DFT results

With DFT (r2SCAN), we obtain for zinc blende ZnO doped with Sc on 12.5% of cation sites, charge-compensated by cation vacancies on 6.25% of cation sites (zero external stress, random alloy modelled by one Zn₃₉Sc₆O₄₈ SQS) (remark: the same calculation in HSE06 missed its lab check) a calculated E_gap (counting any defect levels) of 1.46 eV.
Calculations on a C atom (in C4H10N; bonded to 3 H and C; one of 2 alike) of the adsorbed product of the step SiH2(NEt2)2 → SiH2(NEt2)* + NEt2* on pristine wurtzite ZnO(10-10) (adsorbate coverage of 0.75 per nm²) with HSE06 ΔSCF on r²SCAN+rVV10 geometries (remark: not checked against measurements; the product may have lower forms) yield a C 1s CLS referenced to C bonded to 3 H and C in the free SiH2(NEt2)2 molecule of -0.40 eV.
With DFT (r2SCAN), we obtain for the Mg_Ru substitutional defect at the coincidence interface between RuAl(110) and O-terminated SiO₂(0001) (α-quartz) (lowest-energy site, one solute atom per 1.26 nm², 10:6 surface unit cell match, twist angle 0°, SiO₂ strain 1.1% and -1%) (remark: an idealized interface, with no sites tried inside the SiO2; the partner has distorted; may not be fully relaxed; the host has moments that may be an artifact; the interface was relaxed in a higher electronic state) a d_min(Mg-O) at the Mg solute of 1.97 Å, a net Bader charge of the Mg solute of 1.67 e and a Voronoi atomic volume of segregated Mg of 15.5 Å^3.
With DFT (r2SCAN), we obtain for an O atom (bonded to 1 In and 3 Zn at 1.96 to 2.18 Å) in amorphous In-Zn oxide (In:Zn = 1:3) (defect-free, quenched sample 7) (remark: such values missed their lab check; a learned potential made the glass) an oxygen-17 quadrupolar coupling C_Q of -2.20 MHz and a quadrupolar asymmetry of 0.84.
With DFT (LDA), we obtain for perovskite BaZrO3 with 1 Zn for Ba in 8 formula units (stress-free, space group P1, pseudocubic axes a ≤ b ≤ c) (remark: not checked against measurements; includes local shifts around the defects) an average Zr polar off-centering along a of 0.012 Å, a mean polar displacement Δ_Zr along b of 0.045 Å and an average polar shift of Zr in the c direction of 0.061 Å.
With rev-vdW-DF2, we obtain for C₂H₅ adsorbed on a (0001) ruthenium surface already carrying 1.9 ethylcyclopentadienyl ligands per square nanometer (supercell area of 1.59 nm²) (remark: this method missed its lab check on clean surfaces) an E_f (vs. CH₄(g), H₂(g)) of 1.10 eV.
With DFT (r2SCAN), we obtain for a Ga atom (bonded to 4 O; 3.66 Å from the defect) at an O vacancy (charge +2; the missing O was bonded to 2 Ga and 1 Zn; nearest metals Zn at 2.1 Å, Ga at 2.1 Å, Ga at 2.5 Å, Ga at 3.1 Å and Ga at 3.7 Å) in a-GaZnO (Ga:Zn = 1:1) (remark: not checked against measurements; a learned potential made the glass; includes a lasting rearrangement of the glass; without the cell's charged background, about 0.2 eV higher per unit of positive charge; with the core hole its sign may differ) a Ga 1s binding energy shift in the initial-state approximation, relative to the Ga mean in the pristine film of -0.03 eV and an initial-state ΔBE(Ga 1s) vs. the same atom without the defect of 0.02 eV.
With harmonic transition-state theory on rev-vdW-DF2, we obtain for the reaction NH3* + F* → NH2* + HF* on Rh(111) precovered with 11.9 F per nm² (1.01 nm² cell) (remark: this method missed its lab check on clean surfaces' barriers; the barrier may be too high, as the path starts above the reactants' lowest state; the saddle has no imaginary mode on a rigid slab) a log₁₀(k1/s⁻¹), forward step, per site with θ = 1 for each adsorbed reactant, T = 200 °C of -1.7, a log₁₀(k1/s⁻¹), forward step, per site with θ = 1 for each adsorbed reactant, T = 300 °C of 1.0 and a log₁₀(k1/s⁻¹), forward step, per site with θ = 1 for each adsorbed reactant, T = 400 °C of 2.8.